First-principles data

rutile SnO2, Zn-on-Sn substitution complexed with an O vacancy defect, charge +1, spin 1/2, about Cs symmetry, nucleus: Sn with 6 O at 2.02 to 2.15 Å, 2.15 Å from the atom with the most spin; HSE06 (remark: the isotropic part lacks core polarization); tin-119 hyperfine tensor eigenvalue with the smallest absolute value: 138 MHz; intermediate-magnitude principal component of the tin-119 hyperfine interaction: 140 MHz; tin-119 hyperfine tensor eigenvalue with the largest absolute value: 156 MHz
monoclinic HfO2, Sn-on-Hf substitution complexed with a Sn-on-Hf substitution, charge -1, spin 1/2, about C1 symmetry, nucleus: Sn with 6 O at 2.06 to 2.43 Å, part of the defect and with the most spin; HSE06 (remark: this charge is never the stable one; the isotropic part lacks core polarization); tin-119 hyperfine tensor eigenvalue with the smallest absolute value: -24852 MHz; intermediate-magnitude principal component of the tin-119 hyperfine interaction: -24863 MHz; tin-119 hyperfine tensor eigenvalue with the largest absolute value: -25093 MHz